Q: What does r2SCAN+rVV10 give for InLiSeTe in I2$_1$2$_1$2$_1$?
A: The crystallographic density D$_x$ is 4.69 g/cm3, the energy relative to the most stable decomposition products is 10 meV per atom and the atomisation energy per atom is 3.25 eV/atom.

Task: estimate the DFT-PBEsol result for SrLaVO4 in I4mm.
Answer: crystallographic density D$_x$ 6.21 g/cm3 and density of states at the Fermi energy 0.23 per eV per atom

Q: What does DFT (r2SCAN) give for H$_3$NiYb in Pm$\bar{3}$m?
A: The crystallographic density D$_x$ is 9.20 g/cm3, the atomisation energy per atom is 3.28 eV/atom and the density of states at the Fermi energy is 0.43 per eV per atom.

Task: estimate the r2SCAN+rVV10 result for CuLi$_2$TaTe$_4$ in P222.
Answer: crystallographic density D$_x$ 5.52 g/cm3, energy relative to the most stable decomposition products 91 meV per atom and atomisation energy per atom 3.78 eV/atom

Task: estimate the r2SCAN+rVV10 result for Cu$_5$KS$_3$ in P2/m.
Answer: crystallographic density D$_x$ 4.88 g/cm3, energy relative to the most stable decomposition products 18 meV per atom and atomisation energy per atom 3.87 eV/atom

Q: What does DFT (r2SCAN) give for CaFeN$_3$Si in Cc?
A: The crystallographic density D$_x$ is 3.79 g/cm3 and the atomisation energy per atom is 5.29 eV/atom.

Q: What does DFT (r2SCAN) give for LaIr2As2 in P4/nmm?
A: The crystallographic density D$_x$ is 11.97 g/cm3, the energy relative to the most stable decomposition products is 9 meV per atom, the atomisation energy per atom is 5.68 eV/atom and the density of states at the Fermi energy is 0.46 per eV per atom.

Q: What does DFT (r2SCAN) give for B$_2$CGd in Cmmm?
A: The crystallographic density D$_x$ is 6.74 g/cm3, the atomisation energy per atom is 6.47 eV/atom and the density of states at the Fermi energy is 0.31 per eV per atom.

Q: What does DFT-PBE give for fcc elemental iodine?
A: The crystallographic density D$_x$ is 6.03 g/cm3, the energy relative to the most stable decomposition products is 479 meV per atom, the atomisation energy per atom is 0.83 eV/atom and the density of states at the Fermi energy is 1.59 per eV per atom.
When I (Cmce) is measured, the cohesive energy is 1.107 eV per atom (sublimation enthalpy at 298 K). When I (orthorhombic, Cmce) is measured, the density is 4.94 g/cm³ (293 K).

Q: What does DFT (r2SCAN) give for SiAs in R3m?
A: The crystallographic density D$_x$ is 3.58 g/cm3, the energy relative to the most stable decomposition products is 16 meV per atom and the atomisation energy per atom is 3.88 eV/atom.
As measured, SiAs (C2/m) has a density of 3.76 g/cm³.

Q: What does DFT-PBE give for tungsten mononitride in R$\bar{3}$m?
A: The crystallographic density D$_x$ is 10.33 g/cm3, the energy relative to the most stable decomposition products is 337 meV per atom, the atomisation energy per atom is 6.87 eV/atom and the density of states at the Fermi energy is 0.60 per eV per atom.
When WN (phase not stated) is measured, the density is 15940 kg/m³.

Q: What does DFT-PBEsol give for Fe$_3$O$_6$V in P$\bar{1}$?
A: The crystallographic density D$_x$ is 5.32 g/cm3 and the density of states at the Fermi energy is 0.48 per eV per atom.

Q: What does r2SCAN+rVV10 give for orpiment (arsenious sulfide) in P2$_1$/c?
A: The crystallographic density D$_x$ is 3.46 g/cm3 and the atomisation energy per atom is 3.24 eV/atom.
As measured, it has a density of 3.5 g/cm³ (orpiment, specific gravity). As measured, As2S3 (phase not stated) has a cohesive energy of 3.32 eV per atom (heats of formation).

Q: What does DFT-PBE give for vacancy-ordered double perovskite potassium hexabromopalladate?
A: The crystallographic density D$_x$ is 3.79 g/cm3, the energy relative to the most stable decomposition products is -31 meV per atom and the atomisation energy per atom is 2.49 eV/atom.

Task: estimate the DFT (r2SCAN) result for trisilver phosphate in Pmn2$_1$.
Answer: crystallographic density D$_x$ 6.17 g/cm3 and energy relative to the most stable decomposition products 15 meV per atom
As measured, Ag3PO4 (P-43n) has a density of 6.37 g/cm³.

Q: What does DFT (r2SCAN) give for C$_3$N$_2$Ta$_3$Ti$_2$ in I4/mmm?
A: The crystallographic density D$_x$ is 11.08 g/cm3, the energy relative to the most stable decomposition products is 44 meV per atom, the atomisation energy per atom is 7.71 eV/atom and the density of states at the Fermi energy is 0.36 per eV per atom.

Q: What does r2SCAN+rVV10 give for LiB(OH)4 in P21?
A: The crystallographic density D$_x$ is 1.84 g/cm3, the energy relative to the most stable decomposition products is 10 meV per atom and the atomisation energy per atom is 4.55 eV/atom.
As measured, LiB(OH)4 (Pbca) has a density of 1.8 g/cm³ (298 K).

Task: estimate the DFT (r2SCAN) result for Au$_4$Ca$_5$ in P2$_1$/c.
Answer: crystallographic density D$_x$ 6.96 g/cm3, energy relative to the most stable decomposition products -3 meV per atom, atomisation energy per atom 3.47 eV/atom and density of states at the Fermi energy 0.50 per eV per atom

Task: estimate the r2SCAN+U+rVV10 result for Ag$_3$Cl$_{13}$Mo$_2$Pd$_2$ in P$\bar{1}$.
Answer: crystallographic density D$_x$ 4.25 g/cm3 and energy relative to the most stable decomposition products 60 meV per atom

Q: What does DFT (r2SCAN) give for Sc2Rh in I4/mcm?
A: The crystallographic density D$_x$ is 5.34 g/cm3, the energy relative to the most stable decomposition products is 29 meV per atom, the atomisation energy per atom is 5.21 eV/atom and the density of states at the Fermi energy is 0.99 per eV per atom.

Q: What does DFT (r2SCAN) give for Ir2GdGe2 in P4/nmm, No. 129?
A: The crystallographic density D$_x$ is 12.76 g/cm3, the energy relative to the most stable decomposition products is -19 meV per atom, the atomisation energy per atom is 6.03 eV/atom and the density of states at the Fermi energy is 0.47 per eV per atom.

Task: estimate the DFT (r2SCAN) result for rubidium tantalate in P4mm.
Answer: crystallographic density D$_x$ 6.44 g/cm3, energy relative to the most stable decomposition products 25 meV per atom and atomisation energy per atom 6.27 eV/atom

Task: estimate the DFT (r2SCAN) result for LiEuOSe in P4/nmm.
Answer: crystallographic density D$_x$ 5.94 g/cm3, energy relative to the most stable decomposition products 16 meV per atom, atomisation energy per atom 4.54 eV/atom and density of states at the Fermi energy 0.48 per eV per atom

Q: What does r2SCAN+U give for F$_7$Mn$_2$ in C2?
A: The crystallographic density D$_x$ is 3.78 g/cm3 and the energy relative to the most stable decomposition products is 3 meV per atom.